Computed values

[harmonic transition-state theory on optB88-vdW//rev-vdW-DF2] the reaction Si2Cl6* → 2 SiCl3* on Si-terminated IrSi(011) (axes b < a < c) precovered with 7.6 Si per nm², 1.57 nm² cell (remark: the same calculation in rev-vdW-DF2 missed its lab check on clean surfaces' barriers; only an estimate, as no saddle converged; may be too fast, as any rise to the separated fragments isn't counted): decadic logarithm of the forward rate coefficient in s⁻¹ at 200 °C = 3.3, decadic logarithm of the forward rate coefficient in s⁻¹ at 300 °C = 5.0, decadic logarithm of the forward rate coefficient in s⁻¹ at 400 °C = 6.2, log10 γ at 300 °C, γ = reaction probability per gas-surface collision = -6.1
[HSE06 ΔSCF on r²SCAN+rVV10 geometries] hydroxylated wurtzite ZnO(0001), with 5.6 bridging OH per nm², O atom (in HO2; bonded to H and O, and to Zn of the surface; accepting an H bond from O, donating an H bond to O) of reacted H2O2 (split into HO2 (on Zn) and H (on O)), coverage 0.92 per nm² (remark: the slab has an unscreened polarization field; the slab's own field lowers the top's lines by roughly 0.2 eV against the substrate's; other products may be lower): BE(O 1s) relative to E_vac of the surface prior to adsorption (single-line experimental calibration) = 535.56 eV, O 1s relative binding energy (substrate line set to zero) = 2.45 eV
[DFT-r2SCAN] Mo in Im-3m, F-N pair (F off-centre on a vacant Mo site and interstitial N), 108-site supercell, 2.66 Å apart, sharing no host neighbours, F beside 4 Mo, N beside 5 Mo (remark: not checked against measurements; may include binding to the vacancy beside F; the interaction reaches far, so further shells and periodic images may matter): E_b (positive if bound) = 0.816 eV
[r²SCAN on r²SCAN+rVV10 geometries] HfS2(P-3m1):Cl_S 1.04%, 3.1×10²⁰ cm⁻³, layered bulk, neutral dopants in a periodic supercell, undoped r2SCAN+rVV10 lattice parameters, without SOC (remark: not checked against measurements): ratio of doped to pristine band group velocity at the Fermi level, with supercell folding corrected for = 0.97, fraction of spectral weight remaining in the unfolded band at the Fermi surface (FS) = 79 %, fraction of the band's weight on chlorine at the Fermi surface = 0.2 %, projection of the pristine host band onto the atom the dopant replaces, at the Fermi surface = 0.2 %
[r²SCAN on r²SCAN+rVV10 geometries] free-standing ZrO2 slab (parent phase: polar orthorhombic Pca21, orientation: (011), cation layers: 8), 38 Å² surface cell, each face with 1 O replaced at 2 Cl per O, polar along [001], faces identified by polarization as cut (remark: not checked against measurements; the film left that phase as it relaxed, and what it became depends on the search; the bare film is only metastable): substitution energy per O replaced with 2 Cl, relative to the clean slab, with HCl as reactant and H2O as by-product (negative if exothermic) = -2.557 eV
[rev-vdW-DF2] out-diffusion of F toward the Si/Ti-terminated C54 TiSi2(131) surface, axes a < b < c, the most weakly bound atom of an adsorbed layer of 5.4 F atoms/nm² (4 per cell), with the others left on the surface, from its most stable site 2.15 to 4.3 Å deep to that up to 2.15 Å deep (remark: not checked against measurements; metastable, as a structure with a displaced host atom lies lower; the saddle leads to a state with a displaced host atom): energy barrier for the entire pathway, neglecting zero-point vibrational energy = 1.20 eV, zero-point vibrational energy (ZPVE) correction to the barrier height = -0.01 eV, pre-exponential factor at 300 °C = 4.9e+12 s⁻¹
[PBEsol ΔSCF on r²SCAN+rVV10 geometries] clean (001) face of HfO2 in the monoclinic phase, Cl atom (bonded to Al) of intact adsorbed AlCl3, adsorption density 0.95 nm⁻² (remark: not checked against measurements; the surface is metastable, as it has a lower form; at best metastable, as a reacted form is lower): Cl 2p3/2 binding energy minus that of Cl bonded to Al in gaseous AlCl3 = -2.86 eV
[DFT-PBEsol] α-cristobalite SiO2(101) with 4.9 single silanols per nm², band of the Si-O stretch of OH bonded to Si (mixed with the motion of the slab's own bonds; bend of OH bonded to Si; the lower in wavenumber of 2 such; 2 modes per cell) at the reacting site after the step O-Hf(C5H5)2Cl* + H2O → O-Hf(C5H5)2(OH)* + HCl (earlier: HfCp2Cl2 binds at O-H and loses Cl as HCl), 1.6 nm² cell (remark: not checked against measurements; another conformer than in r2SCAN+rVV10; the product may have lower forms; rough, from few k-points): infrared intensity per cell, sum of the two in-plane polarizations = 90 km/mol
[r²SCAN ΔSCF on r²SCAN+rVV10 geometries] bare AlN (10-10) substrate, F atom (bonded to Al of the surface) of reacted hexafluoroacetylacetone (enol) (split into C5H2F5O2 (on Al and N) and F (on Al)), adsorption density 1.08 nm⁻² (remark: not checked against measurements; other products may be lower): core-level F 1s binding-energy shift (relative to F bonded to C in gaseous Hhfac, F-C 1.35 Å) = -5.70 eV, initial-state part of the F 1s shift (relative to F bonded to C in gaseous Hhfac, F-C 1.35 Å) = -4.26 eV, final-state (screening) part of the F 1s shift (relative to F bonded to C in gaseous Hhfac, F-C 1.35 Å) = -1.44 eV
[PBEsol on HSE06 geometries] hafnium zirconate (HfZrO4) in Pc, hafnium-site manganese, polar orthorhombic phase, Hf and Zr in alternate (001) planes, charge +1, spin 2, about C1 symmetry, nucleus: Hf with 7 O at 2.02 to 2.35 Å, 3.32 Å from the atom with the most spin (remark: hardly checked against measurements for such a metal; a state with opposed spins is lower; the ground state is unsure; the isotropic part lacks core polarization): isotropic hyperfine coupling constant of ¹⁷⁷Hf = 3.02 MHz, ¹⁷⁷Hf dipolar HFC A_dip (A∥ = A_iso + 2A_dip) = 0.31 MHz
[transition-state theory on rev-vdW-DF2//r²SCAN+rVV10] Ni(111) with 1.2 Br per nm² on its terrace, etch step *Ni + *Br → NiBr(g) (the Ni is an adatom, and takes Br from the terrace), 0.83 nm² cell (remark: not checked against measurements; the products lie above the transition state): log10 of the rate constant for crossing the barrier (in s⁻¹) at 25 °C = 10.0, log10 of the rate constant for crossing the barrier (in s⁻¹) at 250 °C = 11.2, log10 of the rate constant for crossing the barrier (in s⁻¹) at 600 °C = 11.9
[r²SCAN+rVV10] perovskite BaTiO3 with 1 La for Ba and 1 N for O in 8 formula units, lowest arrangement found, stress-free, space group Cm, pseudocubic axes a ≤ b ≤ c (remark: this method missed its lab check; the cell is polar, so this may be a frozen ferroelectric's response): wavenumber of the soft transverse optical phonon polarised along a = 78 cm^-1, wavenumber of the soft transverse optical phonon polarised along b = 78 cm^-1, soft-mode frequency along the c axis = 80 cm^-1, soft-mode fraction of the ionic dielectric constant along a = 0.16, proportion of the ionic dielectric response along b arising from the soft phonon = 0.16, soft-mode fraction of the ionic dielectric tensor component ε_ion,cc = 0.11